Formula; Functional; Remark; Result
amorphous indium gallium zinc oxide (In:Ga:Zn = 2:2:1 in atomic ratio) with interstitial chlorine; HISS; "a learned potential made the glass; not checked against measurements; a lower hop is often missed; one hop doesn't show how mobile it is"; σ over sites of the minimum single-hop migration barrier, Cl at q = -1 0.52 eV
O_i defect in amorphous In-Ga oxide, cation ratio In:Ga = 1:1; HISS; "a learned potential made the glass; not checked against measurements; it may sooner change its charge at some sites; a lower hop is often missed"; standard deviation over sites of the lowest single-hop barrier (charge -2, the spare oxide ion moves on) 0.38 eV
F_O defect in amorphous InGaZnO4; HISS; "a learned potential made the glass; not checked against measurements; a lower hop is often missed; one hop doesn't show how mobile it is; the sites that gave a value needn't be typical"; σ over sites of the minimum single-hop migration barrier, F at q = +1 0.57 eV
amorphous indium gallium zinc oxide (In:Ga:Zn = 2:1:2 in atomic ratio) with interstitial oxygen; HSE06 hybrid DFT; "a learned potential made the glass; not checked against measurements; it may sooner change its charge at some sites; a lower hop is often missed"; standard deviation over sites of the lowest single-hop barrier (charge -2, the spare oxide ion moves on) 0.25 eV
substitutional F at the O site in a-InGaZnO with In:Ga:Zn = 4:2:3; HISS; "a learned potential made the glass; not checked against measurements; a lower hop is often missed; one hop doesn't show how mobile it is"; σ over sites of the minimum single-hop migration barrier, F at q = +1 0.41 eV
substitutional Cl at the O site in a-InGaZnO with In:Ga:Zn = 1:3:2; HSE06 (relaxed in HSE06); "a learned potential made the glass; not checked against measurements; a lower hop is often missed; one hop doesn't show how mobile it is"; σ over sites of the minimum single-hop migration barrier, Cl at q = +1 0.70 eV
V_O containing one H in amorphous In_3Sn_1Zn_2O_x; HSE06 (relaxed in HSE06); "a learned potential made the glass; not checked against measurements; only 6 of 12 sites gave a value; in r2SCAN it would probably ionise first at some sites"; site-to-site variation (standard deviation) of the lowest single-step migration energy, H moving among metals at charge +1 0.59 eV
H_i defect in amorphous Sn-Zn oxide, cation ratio Sn:Zn = 2:1; HSE06 hybrid DFT; "a learned potential made the glass; not checked against measurements; in r2SCAN it would probably ionise first at most sites; a larger cell would probably lower r2SCAN's barrier at some sites"; site-to-site variation (standard deviation) of the lowest single-step migration energy, H moving among metals at charge -1 0.31 eV